DFT results

Task: estimate the DFT (LDA) result for NaSc7Zr2N10 in R3m.
Answer: bulk modulus 194 GPa